When tetragonal BaTiO3 (001) (space group P4mm) grown on SrO-terminated SrRuO3(001) and capped by SrO-terminated SrVO3(001), in short circuit (17 cation planes thick, ending in TiO2, cubic perovskite SrRuO3 and cubic perovskite SrVO3 strained to fit the film, abrupt single-domain model, polarized away from the top interface, reached by spontaneous reversal from the opposite polarity) is calculated with RPBE on r²SCAN+rVV10 geometries (remark: not checked against measurements; sensitive to spin; a band edge is near the Fermi level in r2SCAN+rVV10, so carriers may spill into the film), the out-of-plane electric field in the film (negative if it opposes the polarization) is -1.2 MV/cm.
When a shorted capacitor of polar (Pca21) Hf0.5Zr0.5O2 (001) between O-ended RuO2(100) electrodes (8 cation planes thick, ordered alloy, rutile RuO2 strained to fit the film, abrupt single-domain model, polarization counted from cubic fluorite, with 1/2 O removed for each outermost cation at its top interface, polarized away from the top interface) is calculated with PBEsol on r²SCAN+rVV10 geometries (remark: not checked against measurements; sensitive to spin), the out-of-plane electric field in the film (negative if it opposes the polarization) is -2.0 MV/cm.
When a shorted capacitor of wurtzite Zn0.67Mg0.33O (0001) between Hf(0001) electrodes (8 cation planes thick, ordered alloy with zigzag chains of the rarer cation, hcp Hf strained to fit the film, single domain) is calculated with r²SCAN+rVV10 (remark: not checked against measurements; an interface reacted; a band edge is near the Fermi level in r2SCAN+rVV10, so carriers may spill into the film), the out-of-plane electric field in the film (negative if it opposes the polarization) is 1.2 MV/cm.
When a Pt(110)/m-HfO2(001) (P21/c)/Pt(110) capacitor under short-circuit boundary conditions (8 cation planes thick, polar-phase lattice imposed, twofold axis a aligned with the polar phase's long axis, fcc platinum strained to the film, atomically sharp single-domain model) is calculated with r²SCAN+rVV10 (remark: not checked against measurements; the electrode is strained by up to 6.2%; an electrode reconstructed), the out-of-plane electric field in the film (magnitude) is 0.0 MV/cm.